DFT results

We ran hybrid DFT (HSE06) on AlInSSe (No. 62) (remark: doubtful: it includes the strain energy of another functional's geometry) and found that its InAlS2–InAlSe2 mixing energy (Pnma endmembers as reference) is -16.43 meV per atom. When Al4In4S5Se3 (No. 6) is calculated with HSE12 (remark: doubtful: it includes the strain energy of another functional's geometry), the InAlS2–InAlSe2 mixing energy (Pnma endmembers as reference) is 12.28 meV per atom. When Al4In4SSe7 (No. 6) is calculated with DFT (LDA) (remark: doubtful: it includes the strain energy of another functional's geometry), the InAlS2–InAlSe2 mixing energy (Pnma endmembers as reference) is -2.096 meV per atom.